Computed values

Task: estimate the DFT (LDA) result for cubic W3Nb (space group Pm-3m).
Answer: formation energy from the elements 0.52 eV per atom